Calculated properties

| crystal | system | theory | remark | result |
|---|---|---|---|---|
| polar-face SiO₂/4H-SiC structure with one C atom near the interface replaced by Si | 1.1 Å deep in 4H-SiC from interface 1, SiO₂ on the (0001) Si face, 4-fold Si-coordinated site | HSE06 | one site in one model | total spin magnetic moment (q = 0) 0.00 μB; nearest-neighbor distance of the Si atom, to Si, charge state 0 2.169 Å; Q(Si) from IAO analysis, charge state 0 -0.32 e |
| an O vacancy near the interface of amorphous SiO2 on amorphous InGaZnO4 | 1.2 Å into the amorphous InGaZnO4 from interface 2, at a site bonded to 3 In | HSE06 | one site in one model | total spin magnetic moment (q = +1) 1 μB; shortest In–In internuclear distance across the vacancy with defect charge q = +1 3.29 Å; largest atomic Hirshfeld spin population, on In, charge state +1 0.46 μB |